- ZrSn3Se8 (Cm), constrained to the ZrSn3S8 lattice: r2SCAN+D3(BJ) average nearest-neighbour interatomic distance 2.651 Å, average nearest-neighbor distance at the 3-coordinate Se site 2.662 Å
- ZnCuSi2O6 (R3): DFT (PBEsol) N(E) within ~0.2 eV of EF 0.341 states/eV per atom, spin polarisation near the Fermi level -99.87 %, largest local magnetic moment (spin contribution) 0.619 μB
- BeCuGaSe3 (Cc): DFT (r2SCAN) electron effective mass m* 0.16 m_0
- CaB2O4 (Cccm): DFT-LDA formation energy from the elements -3.00 eV per atom; vs experimental value: CaB2O4 (Pbcn): formation enthalpy = -2027.1 kJ/mol (298 K)
- Ga3AlPAs3 (P3m1), -1% biaxial strain in the (10-10) plane: DFT (r2SCAN) electron effective mass m* 0.16 m_0
- SrBi2O6 (P-31m), +3% strain along the [11-20] axis, no transverse cell relaxation: mBJ calculated direct band gap 2.373 eV
- AlB4N5 (I-4m2), -1% biaxial strain in the (100) plane: RS-DDH calculated direct band gap 5.639 eV
- DyRu2BP (Cmcm): MACE-MPA-0 (machine-learned potential) V/N 15.1 Å³ per atom
- Ga4BN4Sb (R3m): MACE-MPA-0 (machine-learned potential) lowest Γ-point phonon frequency excluding acoustic modes (imaginary reported as negative) 35.38 1/cm
- Be2Sn2P3Sb (C2): DFT (PBEsol) (remark: without LO-TO splitting) highest optical phonon frequency at Γ 578 1/cm
- Co2Zn2AlSn (Amm2): DFT (PBEsol) V/N 15.4 Å³ per atom
- PbTe (P6_3mc): hybrid DFT (HSE06) calculated direct band gap 0.242 eV; vs experimental value: PbTe (rocksalt, Fm-3m): smallest direct gap = 0.32 eV (300 K)
- Pb2Hg3ZnS6 (P3m1): DFT (r2SCAN) formation energy from the elements -0.40 eV per atom
- Ru3Ir (P3m1), -2.4% (0001) biaxial strain: DFT (r2SCAN) calculated bandgap 0.00 eV
- CaAl2As2 (R-3m): DFT (PBEsol) (remark: doubtful: the gap is so narrow that the bands may be crossed or inverted) calculated direct band gap 0.881 eV
- Mg4Ge4Te3SSe4 (P1): DFT (PBEsol) formation energy from the elements -0.59 eV per atom
- Cs4BiSbO5 (Cm): AM05 calculated direct band gap 2.871 eV
- WHf3S4Se4 (Cc): DFT (r2SCAN) V/N 23.0 Å³ per atom
- BiSbO4 (Cmc2_1): DFT (PBEsol) elastic Debye temperature θD 389.5 K
- LiTaPtZn (F-43m): N12 calculated direct band gap 1.264 eV
- In2SiSTe2 (P3m1): DFT (PBEsol) (remark: doubtful: it relaxed to a cell whose proportions differ from the given one's by over 8%) N(E) within ~0.2 eV of EF 0.420 states/eV per atom
- CuCr2IO6 (R3): HISS largest local magnetic moment (spin contribution) 2.604 μB
- ZnAl2O4 spinel, +1.2% (111) biaxial strain: PET-MAD-S 1.6 (machine-learned potential) E(ε) − E(0) 3.555 meV/atom, ⟨σ∥⟩ (tension positive) 4.995 GPa
- Hf2CAs (P6_3/mmc), +2% (0001) biaxial strain: DFT (PBEsol) V/N 15.8 Å³ per atom